Calculated properties

r2SCAN meta-GGA run on (311) HoZrAl4 surface in F-43m finished: γ_surf = 1.62 J m-2
r2SCAN meta-GGA run on WAl5 in P6322, (20-21) surface finished: γ_surf = 1.72 J m-2
r²SCAN+rVV10 run on (001) USe2Cl2 surface in C2/m finished: γ_surf = 0.12 J m-2
r2SCAN meta-GGA run on Ta2Mo3 in I4/mmm finished: bulk modulus B0 = 246 GPa